Simulation summary

We ran r²SCAN+rVV10//rev-vdW-DF2 on the reaction SiIOH* → OH* + SiI* on Ru/Si-terminated CsCl-type RuSi(110) (remark: not checked against measurements) and found that its ΔE_rxn (species adsorbed separately) is 0.79 eV.

We ran rev-vdW-DF2 on R-stacked bilayer H-MoTe2 along the AbA BcB → AbA CaC sliding path (under a vertical pressure of 1 GPa, sites lettered from the bottom, anions in capitals) (remark: the same calculation in r2SCAN+rVV10 missed its lab check; sensitive to the choice of valence shells) and found that its FK-model width of a shear domain boundary is 2.72 nm.

We ran DFT-r2SCAN on 12.5% Si-substituted polar orthorhombic ZrO2 (Pca21) with layer-by-layer dopant filling of adjacent cation planes normal to a (stress-free, Zr28Si4O64 cell, single domain, axis 1 the long one and 3 along the polarization as counted from fluorite) (remark: not checked against measurements; functionals disagree widely) and found that its piezoelectric strain constant d33 is -2.1 pm/V and its substrate-clamped piezoelectric response d33,f along c is -3.50 pm/V.

We ran transition-state theory on optB88-vdW//r²SCAN+rVV10 on aniline adsorbed on clean Pt(111) (1.07 nm² cell, gas at 10 Pa) (remark: not checked against measurements; its electronic state is in doubt) and found that its log10(θ) at adsorption-desorption equilibrium for the intact molecule, 250 °C, reactions ignored is 0.0.

We ran TASK on interstitial H near the interface of amorphous Al2O3 on amorphous SiO2 (2.5 Å into the amorphous Al2O3 from interface 2, bonded to 1 O at charge +1, bonded to 2 Al at charge -1) (remark: one site in one model; its depth differs with its charge; the same calculation in HSE06 missed its lab check) and found that its effective correlation energy U for defect charge q = 0 is -3.62 eV.

When the reaction Si-C + HCl → Si-Cl + H-C of one molecule with one Si-C bond in amorphous hydrogenated silicon carbonitride (a-SiCN:H) containing 39 at.% hydrogen (Si36N22C28H54 model) (at one 1.85 Å bond picked as typical, with the attacked Si bonded to 1 H, 1 N and 2 C, and the leaving C to 1 H and 3 Si at angles of 106°, 110° and 116° to the bond) is calculated with r²SCAN+rVV10 (remark: the glass is a bond-switching model), the zero-point contribution to the precursor-state energy (referenced to the gas-phase molecule and pristine glass) is 0.05 eV and the change in zero-point energy on reaction (from the free molecule and the empty glass) is 0.16 eV.

We ran PBE0-D3(BJ)//ωB97X-D3(BJ) on the gas-phase dissociative electron attachment e⁻ + GeCl2(NMe2)2 → GeCl(NMe2)2 + Cl⁻ (remark: not checked against measurements) and found that its thermodynamic threshold (T = 0 K) is 0.47 eV.

When a nearest-neighbor B_Si–V_N pair in beta-silicon nitride in P6_3/m, no. 176 (in its lowest form at each charge) is calculated with DD-r²SCAN (remark: not checked against measurements), the V_rel (q = 0) is -8.2 Å³, the formation energy sensitivity to equibiaxial tensile strain in the (001) plane for the defect with charge 0, ∂E_form/∂ε is 150 meV/%, the lowest slope of formation energy vs. tensile strain among defect orientations, uniaxial stress along [100], charge 0 is -40 meV/% and the highest slope of formation energy vs. tensile strain among defect orientations, uniaxial stress along [100], charge 0 is 156 meV/%.